Calculated properties

YCsO₂ (P6₃/mmc) was studied in r2SCAN+rVV10, where its magnetic moment per atom equals 0.00 μB/atom. Within r2SCAN, CsFe3Te3 (P-3) is found to have a magnetic moment per atom of 0.00 μB/atom. Y₃CS (C2/m) was studied in PBEsol, where its magnetic moment per atom equals 0.00 μB/atom. NOPF₆ (I2₁3) was studied in r2SCAN+rVV10, where its magnetic moment per atom equals 0.00 μB/atom. Within r2SCAN, Ga₂Be₂O₅ (Ima2) is found to have a magnetic moment per atom of 0.00 μB/atom. ZrSe₂O₆ (P2₁) was studied in r2SCAN+rVV10, where its magnetic moment per atom equals 0.00 μB/atom. Within r2SCAN, NH₄WO₃ (P4̄m2) is found to have a magnetic moment per atom of 0.00 μB/atom. Ru₄Ag₃Te₈SeCl (Pm) was studied in r2SCAN, where its magnetic moment per atom equals 0.00 μB/atom.